Calculated properties

formula, space group, case, theory, remark, result
GaHf2Si2, #12, -, r2SCAN, -, DOS within ~0.4 eV of E_F 0.382 states/eV per atom
Ni2Ge, #194, "Sc-on-Ge substitution, sublattice concentration 1/12", BEEF-vdW, -, DOS within ~0.4 eV of E_F 0.605 states/eV per atom
cubic perovskite NbBaO3, -, "Re-on-Nb substitution, sublattice concentration 1/8", r2SCAN, doubtful, DOS within ~0.4 eV of E_F 0.245 states/eV per atom
L10 CuAu, -, "Ca-on-Cu substitution, sublattice concentration 1/16", HSE12s, -, DOS within ~0.4 eV of E_F 0.245 states/eV per atom
Ti5Si4, #92, -, r2SCAN+D3(BJ)-ATM, -, DOS within ~0.4 eV of E_F 0.590 states/eV per atom
PbIn19Zr8Mg4, #8, -, r2SCAN+SOC, -, DOS within ~0.4 eV of E_F 0.428 states/eV per atom
Pd2PtY3Mg3, #157, -, LDA, -, DOS within ~0.4 eV of E_F 0.729 states/eV per atom
CoIr3, #12, "Au-on-Ir substitution (next to 3 Co and 9 Ir), sublattice concentration 1/27", PBEsol, -, DOS within ~0.4 eV of E_F 1.073 states/eV per atom; DOS spin polarization near E_F -12.38 %; net magnetic moment of the simulation cell (spin only) 13.93 μB; largest on-site spin moment 1.579 μB
VFe14Ir, Cmmm, -, PBEsol, doubtful, DOS within ~0.4 eV of E_F 0.834 states/eV per atom; DOS spin polarization near E_F 15.10 %; largest on-site spin moment 2.434 μB
AlCuRhHf, #216, -, r2SCAN, -, DOS within ~0.4 eV of E_F 0.531 states/eV per atom
Au5In, R32, "Al substituting for In, 1 in 4", optB88-vdW, doubtful, DOS within ~0.4 eV of E_F 0.329 states/eV per atom
Ti4La3CaO12, #6, -, TASK, -, DOS within ~0.4 eV of E_F 0.398 states/eV per atom
Ga3Pt4Sr2As, #21, -, HSE06, -, DOS within ~0.4 eV of E_F 0.290 states/eV per atom
Rh7Ru, #225, -, SCAN, -, DOS within ~0.4 eV of E_F 1.238 states/eV per atom
Al2Ir2FeMnHf2, #115, "In-on-Ir substitution (site 1 of 2), sublattice concentration 1/8", r2SCAN, -, DOS within ~0.4 eV of E_F 0.566 states/eV per atom; DOS spin polarization near E_F -12.91 %; net magnetic moment of the simulation cell (spin only) 21.43 μB; largest on-site spin moment 3.933 μB
orthorhombic CuSrO2, -, "Sb-on-Cu substitution, sublattice concentration 1/8", PBEsol, -, DOS within ~0.4 eV of E_F 0.225 states/eV per atom
WMoCuAl5, P4/mmm, "neutral Mo vacancy, 32-atom cell", PBEsol, -, DOS within ~0.4 eV of E_F 0.246 states/eV per atom
MAX-phase GaMo2C, -, -, LDA, -, DOS within ~0.4 eV of E_F 0.587 states/eV per atom
ordered Sn0.3125Ge0.375Si0.3125, #156, -, BEEF-vdW, -, DOS within ~0.4 eV of E_F 0.129 states/eV per atom
Rh6SrGeAs3, #187, -, HSE06, -, DOS within ~0.4 eV of E_F 0.350 states/eV per atom
ZnGeAs2, #115, "Si-on-Ge substitution, sublattice concentration 1/8", PBEsol, -, DOS within ~0.4 eV of E_F 0.078 states/eV per atom
Ni3ZnSi2, P6/mmm, "neutral Zn vacancy, 36-atom cell", AM05, -, DOS within ~0.4 eV of E_F 0.461 states/eV per atom
TaHf3Se8, -, "neutral Se-site vacancy (site 4 of 4) in a sheet, 36-atom supercell", PBEsol, -, DOS within ~0.4 eV of E_F 0.306 states/eV per atom
VB, #141, -, r2SCAN, -, DOS within ~0.4 eV of E_F 0.338 states/eV per atom
Fe3VTa2, #194, "neutral Ta-site vacancy, 36-atom supercell", PBEsol, -, DOS within ~0.4 eV of E_F 1.252 states/eV per atom; DOS spin polarization near E_F -8.50 %; net magnetic moment of the simulation cell (spin only) 12.37 μB; largest on-site spin moment 1.030 μB
Hf3S4Te2, #164, -, LDA, -, DOS within ~0.4 eV of E_F 0.235 states/eV per atom
AgSbSe3, #12, -, HSEsol, -, DOS within ~0.4 eV of E_F 0.369 states/eV per atom
Al4CuRu3, #47, "Pb-on-Al substitution (next to 6 Al and 8 Ru), sublattice concentration 1/16", PBEsol, -, DOS within ~0.4 eV of E_F 0.309 states/eV per atom
ordered W1.5Mo0.5C, #10, "neutral H at an interstitial site, 36-atom supercell", SOGGA, -, DOS within ~0.4 eV of E_F 0.505 states/eV per atom
Sc5SeS5, #12, -, PBEsol, -, DOS within ~0.4 eV of E_F 0.373 states/eV per atom; isotropic shear modulus μ (Hill approximation) 56.43 GPa; E_Hill 139.3 GPa; ν (Hill average) 0.234; longitudinal wave speed c_L in a polycrystal 6.619 km s⁻¹; transverse acoustic velocity v_T in polycrystalline form 3.900 km s⁻¹
Mg6In2N, Fm-3m, -, LDA, -, DOS within ~0.4 eV of E_F 0.385 states/eV per atom
Ni6SiS2, #107, "neutral Ni on the Si site, 36-atom supercell", PBEsol, -, DOS within ~0.4 eV of E_F 0.784 states/eV per atom; DOS spin polarization near E_F -6.62 %; net magnetic moment of the simulation cell (spin only) 1.227 μB; largest on-site spin moment 0.551 μB